Simulation summary

We ran PET-OMat-S (machine-learned potential) on intermetallic RuNi3Cu4 (P-4m2) and found that its volume is 11.7 Å³/atom.